First-principles data

hybrid DFT (HSE06) predicts that BaSrPdO3 (C2/m) has a calculated Eg of 2.0 eV.
hybrid DFT (HSE06) gives orthorhombic Ag1 Cs2 I3 (Pnma) a calculated Eg of 3.8 eV.
r2SCAN+U predicts that triclinic Ba1 Cu2 O8 P2 (P-1) has a calculated Eg of 2.2 eV.
hybrid DFT (HSE06) predicts that rhombohedral As1 O3 Sc1 (R3m) has a calculated Eg of 5.7 eV.
hybrid DFT (HSE06) predicts that triclinic Cl8 Mg2 Pu1 Rb1 (P-1) has a calculated Eg of 3.6 eV.
hybrid DFT (HSE06) predicts that monoclinic Ca1 Ce1 Ge1 O5 (C2/c) has a calculated Eg of 4.2 eV.
hybrid DFT (HSE06) predicts that hexagonal Cl9 Cs3 Fe2 (P6_3/mmc) has a calculated Eg of 3.1 eV.
hybrid DFT (HSE06) gives monoclinic Ba1 Hg1 O6 Os1 (C2) a calculated Eg of 2.4 eV.
hybrid DFT (HSE06) gives rhombohedral K3 S8 Sc3 U1 (R-3m) a calculated Eg of 2.4 eV.
GW (G0W0@r2SCAN) gives inverse spinel magnesium indium oxide (Imma) a calculated Eg of 3.5 eV.
hybrid DFT (HSE06) predicts that triclinic C17H18O3S (P-1) has a calculated Eg of 4.5 eV.
hybrid DFT (HSE06) gives orthorhombic Ba1 Cr1 Cu1 S3 (Cmcm) a calculated Eg of 0.8 eV.